Formula & Space group & Functional & Remark & Energy of mixing from Sr3Al2P4 and Sr3Al2As4 in the C2/c structure [meV/atom] \\
\hline
Sr$_{3}$Al$_{2}$As$_{3}$P & C2 & LDA & doubtful: it includes the strain energy of another functional's geometry & -6.937 \\
Sr6Al4AsP7 & P1 & LDA & doubtful: it includes the strain energy of another functional's geometry & -3.143 \\